First-principles data

Experimentally, BiFeO3 (R3c) has a spontaneous polarisation of 100 μC/cm². According to r2SCAN+U+rVV10, at 0 K, by one route, rhombohedral BFO [R3c] has a spontaneous polarization of 99.1 μC/cm2.
At the r2SCAN+U+rVV10, at 0 K, by one route level, Sr2Fe2O5 [Ima2] shows a spontaneous polarization of 32.8 μC/cm2.
At the r2SCAN, at 0 K, by one route level, AgCd2BS4 [Pmn21] shows a spontaneous polarization of 63.7 μC/cm2.
According to r2SCAN, at 0 K, by one route, AgZn2GaSe4 [I-42m] has a spontaneous polarization of 0 μC/cm2.
According to r2SCAN, at 0 K, by one route, LiYMgMoO6 [P21] has a spontaneous polarization of 47.0 μC/cm2.
According to r2SCAN, at 0 K, by one route, CdBeSe2 [Pna21] has a spontaneous polarization of 58.6 μC/cm2.
According to r2SCAN+rVV10, at 0 K, by one route, beryllium telluride (BeTe) [F-43m] has a spontaneous polarization of 0 μC/cm2.
At the r2SCAN+U, at 0 K, by one route level, Bi2FeGaO6 [P1] shows a spontaneous polarization of 152.7 μC/cm2.